DFT results

1. zinc-blende GaAs (F-43m), B on Ga's site next to Mg on Ga's site, charge -1, atom: B with 4 As at 2.13 to 2.18 Å, part of the defect: DFT-r2SCAN ground-state Bader charge of B 0.25 e
2. additional B atom in a-Ru₅₀Ta₅₀, in one cell, at the highest saddle of the easiest endless path, with nearby atoms Ru 2.02, Ru 2.09, Ta 2.24, Ta 2.26, Ta 2.28, Ta 2.74, Ta 2.84 Å away: DFT-r2SCAN (remark: a learned potential made the glass) B net atomic charge (Bader partitioning) -0.81 e, rough estimate of the partial volume of boron 8.8 Å³, maximum host-atom displacement d_max (found for ruthenium) 0.47 Å